- Rh12Er2Ge7 (space group P-6): r2SCAN spin polarisation of the current, negative for the minority spin 0.00 %, lowest plasma frequency of any direction 1.55 eV, highest plasma frequency of any direction 2.89 eV, resistivity times mean free path 35.2 10⁻¹⁶ Ω m², resistivity times mean free path, along the best axis 20.1 10⁻¹⁶ Ω m², resistivity times mean free path, along the worst axis 56.1 10⁻¹⁶ Ω m²
- Mn3Co4Al (space group I4/mmm): r2SCAN spin polarisation of the current, negative for the minority spin 98 %, lowest plasma frequency of any direction 2.13 eV, highest plasma frequency of any direction 2.44 eV, resistivity times mean free path 23.7 10⁻¹⁶ Ω m², resistivity times mean free path, along the best axis 21.2 10⁻¹⁶ Ω m², resistivity times mean free path, along the worst axis 30.7 10⁻¹⁶ Ω m²
- PuNi3-type Ir3Y: r2SCAN spin polarisation of the current, negative for the minority spin 0.00 %, lowest plasma frequency of any direction 2.97 eV, highest plasma frequency of any direction 3.39 eV, resistivity times mean free path 14.7 10⁻¹⁶ Ω m², resistivity times mean free path, along the best axis 13.3 10⁻¹⁶ Ω m², resistivity times mean free path, along the worst axis 15.5 10⁻¹⁶ Ω m²
- Al3Cu2NiEr3 (space group P-62m): r2SCAN spin polarisation of the current, negative for the minority spin 0.00 %, lowest plasma frequency of any direction 3.78 eV, highest plasma frequency of any direction 4.56 eV, resistivity times mean free path 13.1 10⁻¹⁶ Ω m², resistivity times mean free path, along the best axis 9.8 10⁻¹⁶ Ω m², resistivity times mean free path, along the worst axis 15.8 10⁻¹⁶ Ω m²
- AlFePa (space group C2/m): r2SCAN spin polarisation of the current, negative for the minority spin 0.00 %, lowest plasma frequency of any direction 2.01 eV, highest plasma frequency of any direction 2.53 eV, resistivity times mean free path 28.2 10⁻¹⁶ Ω m², resistivity times mean free path, along the best axis 23.5 10⁻¹⁶ Ω m², resistivity times mean free path, along the worst axis 33.4 10⁻¹⁶ Ω m²
- CoIr (space group P-6m2): r2SCAN spin polarisation of the current, negative for the minority spin 17 %, lowest plasma frequency of any direction 5.24 eV, highest plasma frequency of any direction 6.75 eV, resistivity times mean free path 7.3 10⁻¹⁶ Ω m², resistivity times mean free path, along the best axis 7.3 10⁻¹⁶ Ω m², resistivity times mean free path, along the worst axis 7.3 10⁻¹⁶ Ω m²
- Al2W3Si4 (space group C2): r2SCAN spin polarisation of the current, negative for the minority spin 0.00 %, lowest plasma frequency of any direction 2.08 eV, highest plasma frequency of any direction 3.68 eV, resistivity times mean free path 24.2 10⁻¹⁶ Ω m², resistivity times mean free path, along the best axis 16.3 10⁻¹⁶ Ω m², resistivity times mean free path, along the worst axis 33.2 10⁻¹⁶ Ω m²
- NiRe (space group Pm-3m): r2SCAN spin polarisation of the current, negative for the minority spin 0.00 %, lowest plasma frequency of any direction 7.08 eV, highest plasma frequency of any direction 7.08 eV, resistivity times mean free path 4.4 10⁻¹⁶ Ω m², resistivity times mean free path, along the best axis 4.4 10⁻¹⁶ Ω m², resistivity times mean free path, along the worst axis 4.4 10⁻¹⁶ Ω m²
- Co4Fe3 (space group I4/mmm): r2SCAN spin polarisation of the current, negative for the minority spin 80 %, lowest plasma frequency of any direction 6.68 eV, highest plasma frequency of any direction 6.86 eV, resistivity times mean free path 9.8 10⁻¹⁶ Ω m², resistivity times mean free path, along the best axis 8.8 10⁻¹⁶ Ω m², resistivity times mean free path, along the worst axis 12.6 10⁻¹⁶ Ω m²
- GaCoHf (space group P-62m): r2SCAN spin polarisation of the current, negative for the minority spin 12 %, lowest plasma frequency of any direction 2.20 eV, highest plasma frequency of any direction 3.26 eV, resistivity times mean free path 21.2 10⁻¹⁶ Ω m², resistivity times mean free path, along the best axis 15.8 10⁻¹⁶ Ω m², resistivity times mean free path, along the worst axis 25.5 10⁻¹⁶ Ω m²
- Al6Co5Mn (space group Cmmm): r2SCAN spin polarisation of the current, negative for the minority spin 22 %, lowest plasma frequency of any direction 2.72 eV, highest plasma frequency of any direction 3.54 eV, resistivity times mean free path 26.6 10⁻¹⁶ Ω m², resistivity times mean free path, along the best axis 19.8 10⁻¹⁶ Ω m², resistivity times mean free path, along the worst axis 32.8 10⁻¹⁶ Ω m²
- ZnNi12Cr3 (space group P4/mmm): r2SCAN spin polarisation of the current, negative for the minority spin 9 %, lowest plasma frequency of any direction 1.69 eV, highest plasma frequency of any direction 3.31 eV, resistivity times mean free path 14.7 10⁻¹⁶ Ω m², resistivity times mean free path, along the best axis 11.0 10⁻¹⁶ Ω m², resistivity times mean free path, along the worst axis 45.8 10⁻¹⁶ Ω m²
- Co4MnGe6 (space group P-3m1): r2SCAN spin polarisation of the current, negative for the minority spin 0.00 %, lowest plasma frequency of any direction 1.22 eV, highest plasma frequency of any direction 3.46 eV, resistivity times mean free path 22.1 10⁻¹⁶ Ω m², resistivity times mean free path, along the best axis 15.6 10⁻¹⁶ Ω m², resistivity times mean free path, along the worst axis 130.1 10⁻¹⁶ Ω m²
- dinickel germanide (space group Pnma): r2SCAN spin polarisation of the current, negative for the minority spin 0.00 %, lowest plasma frequency of any direction 3.96 eV, highest plasma frequency of any direction 4.27 eV, resistivity times mean free path 12.2 10⁻¹⁶ Ω m², resistivity times mean free path, along the best axis 11.2 10⁻¹⁶ Ω m², resistivity times mean free path, along the worst axis 13.9 10⁻¹⁶ Ω m²
- GaCo4Ti3 (space group R-3m): r2SCAN spin polarisation of the current, negative for the minority spin 100 %, lowest plasma frequency of any direction 2.29 eV, highest plasma frequency of any direction 2.57 eV, resistivity times mean free path 29.0 10⁻¹⁶ Ω m², resistivity times mean free path, along the best axis 25.2 10⁻¹⁶ Ω m², resistivity times mean free path, along the worst axis 31.4 10⁻¹⁶ Ω m²
- Co3Fe2Er (space group P6/mmm): r2SCAN spin polarisation of the current, negative for the minority spin 42 %, lowest plasma frequency of any direction 4.30 eV, highest plasma frequency of any direction 4.47 eV, resistivity times mean free path 14.5 10⁻¹⁶ Ω m², resistivity times mean free path, along the best axis 12.0 10⁻¹⁶ Ω m², resistivity times mean free path, along the worst axis 16.2 10⁻¹⁶ Ω m²